Crystal & Symmetry & Case & Theory & Volume [Å³ per atom] \\
\hline
Al$_4$SiO$_4$ & Cmc2$_1$ & - & r²SCAN & 15 \\
Pt$_4$Co & I4/mmm & no spin & PBEsol & 14 \\
WCrZr$_{10}$ & P$\bar{1}$ & - & PBEsol & 21 \\
MnSmGe & P4/nmm & - & PET-OMat-S (machine-learned potential) & 20 \\
TiSi$_3$O$_8$ & P2/m & - & revTPSS & 9 \\
BaCuOH & P4/nmm & - & MACE-MPA-0 (machine-learned potential) & 15 \\
Fe$_2$Ni$_5$Mn & I4/mmm & -3% biaxial strain in the (001) plane & PBEsol & 10 \\
CuV$_7$ & I4/mmm & - & vdW-DF2 & 14 \\